PBEsol gives Ir₂CuAl [P4mm, no. 99] an electronic density of states near the Fermi level (within about 0.2 eV) of 0.747 states/eV per atom, a ⟨vF⟩ of 3.611 10⁵ m/s, a polycrystalline shear modulus in the Voigt-Reuss-Hill approximation of 100.5 GPa, a Hill Young's modulus EH of 265.5 GPa, a stiffness matrix element C11 of 342.8 GPa and a stiffness matrix element C12 of 184.4 GPa.

optB86b-vdW predicts that In₂GaAs₂Sb [P3m1, no. 156] (-1.6% strain applied along the [0001] axis) has an electronic density of states near the Fermi level (within about 0.2 eV) of 0.069 states/eV per atom.

vdW-DF3-opt1 gives RhAg [P3̄m1, no. 164] an electronic density of states near the Fermi level (within about 0.2 eV) of 1.125 states/eV per atom and a ⟨vF⟩ of 3.355 10⁵ m/s.

HSE06 gives TiAu₂Cu [P4/mmm, no. 123] an electronic density of states near the Fermi level (within about 0.2 eV) of 0.349 states/eV per atom, a spin polarization P close to the Fermi level of 20.70 % and a maximum site-projected spin moment of 0.893 μ_B.